Calculated properties

We ran r2SCAN on the silicon monovacancy on the mixed osmium–silicon termination of CsCl-type OsSi(110) (ideal, unreconstructed surface) (remark: not checked against measurements; this ideal face wouldn't be stable in equilibrium; uses lower magnetic states in which it wasn't relaxed) and found that its effective formation energy (against the bulk, stoichiometric crystal at 300 °C) is 2.76 eV.
When the band of the Ge-Si stretch of SiH2 bonded to C and Ge (one mode per cell) at the reacting site after the step SiH3CH3(g) → SiH2CH3* + H* (at two bonded surface atoms (bare Ge and bare Ge)) on H/Ge(110) (H-capped everywhere but the reacting site) (A_cell = 1.4 nm²) is calculated with PBEsol (remark: the product may have lower forms), the mean length of the stretching bonds is 2.397 Å.
We ran RPBE//rev-vdW-DF2 on the surface reaction BHBr_ads → BH_ads + Br_ads on single-crystal W(110) (remark: not checked against measurements) and found that its reaction energy (each species adsorbed separately) is -0.81 eV.
We ran r2SCAN+rVV10 on a wurtzite Al0.67Sc0.33N(0001) film sandwiched between two Rh(111) electrodes under short-circuit boundary conditions (8-cation-layer monodomain film, zigzag-chain ordering of the minority cation, abrupt interfaces, face-centered cubic rhodium strained to match) (remark: not checked against measurements) and found that its lower principal strain of the electrode to fit the film (positive if tensile) is 0.9 % and its higher principal strain of the electrode to fit the film (positive if tensile) is 1.4 %.
When the exchange reaction CuCl(g) + Si2H6(g) → CuH(g) + SiH3SiH2Cl(g) is calculated with r2SCAN-D4//ωB97X-D3(BJ) (remark: not checked against measurements), the reaction enthalpy at 298 K is 25.7 kJ/mol.
When the band of the antisymmetric C-H stretch of CH3 bonded to N (the 2nd highest in wavenumber of 3 such; 4 modes per cell) at the reacting site after the step O-H* + Hf(NEtMe)4 → O-Hf(NEtMe)3* + HNEtMe on α-cristobalite SiO2(101) with a single-silanol density of 4.9 nm⁻² (A_cell = 1.6 nm²) is calculated with rev-vdW-DF2 (remark: the product may have lower forms), the mean length of the stretching bonds is 1.106 Å.
When a free-standing (111) film of 5 cation layers cut from polar orthorhombic (Pca21) ZrO2 (polar axis c, with 4 × (O added as a peroxide) on each face per 46 Å² cell) is calculated with PBEsol on r2SCAN+rVV10 geometries (remark: not checked against measurements), the energy of the crystal that it was cut from relative to the bulk monoclinic (P21/c) phase is 52.3 meV per cation and the vacuum level at the polarization's positive face minus that at its negative face is -1.09 eV.
We ran r2SCAN+rVV10 on H2O adsorbed on a full inhibitor layer of acetylacetone (enol) (bound by Hacac + OH* → C5H7O2* + H2O; 4.1 per nm²) on a-MoO3 surface (4.1 OH nm⁻²) representing the native oxide of molybdenum (slab cell with a surface area of 1.46 nm²) (remark: includes a rearrangement of the surface; one patch of a glass that a learned potential made; the inhibitor has turned some surface atoms into loose molecules, and may etch) and found that its change in the cell's dipole moment on adsorption (positive if its positive end points outward) is -0.33 e Å and its zero-point correction to the adsorption energy is 0.13 eV.
When the gas-phase reaction MoF5(OMe) → MoF5 + OMe is calculated with ωB97M-V//PBE0-D3(BJ) (remark: not checked against measurements; unsure, as CCSD(T) disagrees), the bond dissociation enthalpy at 298 K is 240.5 kJ/mol, the Gibbs energy of reaction at 298 K and 1 bar is 187 kJ/mol, the Gibbs energy of reaction at 500 K and 1 bar is 149 kJ/mol and the Gibbs energy of reaction at 700 K and 1 bar is 113 kJ/mol.
When a Ga atom (bonded to 5 O at 1.85 to 2.22 Å) in a-InGaZnO4 model prepared by cooling at 3 K/ps (quenched sample no. 3, free of defects) is calculated with LAK on r2SCAN geometries (remark: such values missed their lab check; a learned potential made the glass), the quadrupole coupling C_Q of ⁷¹Ga is -15.0 MHz.
We ran RPBE//rev-vdW-DF2 on the surface reaction CH3NC(CH3)NCHO(ads) + O(ads) → CH3NC(CH3)NCO(ads) + OH(ads) on Cu(111) (remark: not checked against measurements) and found that its reaction energy (each species adsorbed separately) is 0.22 eV.
When a C atom (bonded to 3 H and C; one of 2 alike) of gaseous (diethylamino)silane (SiH3(NEt2)) (molecule in vacuo) is calculated with RPBE ΔSCF on r2SCAN+rVV10 geometries, the core-level C 1s binding energy (from the vacuum level, calibrated to one measured line) is 290.44 eV and the core-level C 1s binding-energy shift (relative to C bonded to 4 H in gaseous CH4) is -0.40 eV.
When an isolated rhodium adatom at a B step on Rh(111) is calculated with transition-state theory on PBEsol (remark: the same calculation in r2SCAN+rVV10 missed its lab check on barriers), the rate per path of hopping on the terrace (25 °C) is 9.8e+08 s⁻¹, the rate per path of hopping on the terrace (100 °C) is 4.6e+09 s⁻¹, the rate per path of hopping on the terrace (250 °C) is 2.7e+10 s⁻¹ and the rate per path of hopping on the terrace (400 °C) is 7.1e+10 s⁻¹.
When N(CH3)2(a) → CH3NCH2(a) + H(a) on Al3Sc(111)-Al/Sc is calculated with rev-vdW-DF2 (remark: this method missed its lab check), the activation barrier from the adsorbed reactant is 0.77 eV.
We ran PBEsol on the (103) twin grain boundary in monoclinic HfO2 (remark: from thin grains and few k-points, so it can be tenths of an eV off; the two grains' band edges are offset, which narrows the gap; a lower structure may exist; may depend on the cell's size) and found that its theoretical band gap is 4.15 eV.
We ran HSE06 (partly with r2SCAN force constants) + Boltzmann transport (3- and 4-phonon and isotope scattering) on rutile GeO2 (P42/mnm) (averaged over directions) (remark: not checked against measurements) and found that its lattice thermal conductivity at 300 K (free paths limited by boundaries to 20 nm) is 15.2 W/(m K), its lattice thermal conductivity at 300 K (free paths limited by boundaries to 100 nm) is 27.9 W/(m K) and its lattice thermal conductivity at 300 K (free paths limited by boundaries to 1000 nm) is 42.7 W/(m K).
When Cl⁻ production by DEA to gas-phase SiCl(NH3) with Si(NH3) as the neutral fragment is calculated with ωB97M-V//ωB97X-D3(BJ) (remark: not checked against measurements), the thermochemical threshold energy at 0 K is 0.82 eV.
When the gas-phase electron-impact dissociative ionization NHBr + e⁻ → H⁺ + NBr + 2e⁻ is calculated with CCSD(T)//ωB97X-D3(BJ) (remark: not checked against measurements), the thermochemical threshold energy at 0 K is 17.00 eV.
We ran B2GP-PLYP-D3(BJ)//ωB97X-D3(BJ) on the gas-phase electron-impact dissociative ionization RuOBr3 + e⁻ → Br⁺ + RuOBr2 + 2e⁻ (remark: not checked against measurements; a ground state's spin is unsure) and found that its thermochemical threshold energy at 0 K is 13.68 eV.
When an O atom (neighbours Zn at 1.94 Å (which has 4 O), Zn at 1.96 Å (4 O), Zn at 2.00 Å (4 O), In at 2.20 Å (6 O)) in indium zinc oxide (amorphous, 1 In per 5 Zn) (quenched sample no. 1, free of defects) is calculated with r2SCAN (remark: not checked against measurements; a learned potential made the glass), the initial-state O 1s binding-energy shift (relative to its element's mean in the defect-free film) is 0.17 eV.
When an O atom (bonded to 2 H, and to Al of the surface) of intact adsorbed H2O on bare NiAl(110) (coverage 1.08 per nm²) is calculated with PBEsol ΔSCF on r2SCAN+rVV10 geometries (remark: not checked against measurements), the core-level O 1s binding-energy shift (relative to O bonded to 2 H in gaseous H2O, after adding the adsorbate-free surface's work function) is -1.00 eV.
When randomly placed Cu vacancies in CuAl2 (I4/mcm) (6.2 per 100 lattice sites, or 19% of the Cu sites, atoms at rest, averaged over directions) is calculated with PBEsol + Kubo-Greenwood (remark: not checked against measurements), the residual resistivity is 10.3 μΩ cm and the residual resistivity per defect concentration is 1.7 μΩ cm per % of sites.
We ran PBEsol on wurtzite AlN co-doped with Ca (16.7% of cation sites) and Zr (16.7% of cation sites) ((0001) thin film under -2% biaxial strain, one quasirandom Al32Ca8Zr8N48 supercell, monodomain state) (remark: not checked against measurements) and found that its elastic constant C11 is 262 GPa, its elastic constant C12 is 136 GPa, its elastic constant C13 is 121 GPa, its elastic constant C33 is 242 GPa and its elastic constant C44 is 62 GPa.
When an adsorbed Si atom on C49 HfSi2(021) with Si termination (ideal, unreconstructed surface) is calculated with RPBE (remark: not checked against measurements; another, rearranged cut of this plane is lower; this ideal face wouldn't be stable in equilibrium), the effective formation energy (against the bulk, stoichiometric crystal at 300 °C) is -0.39 eV.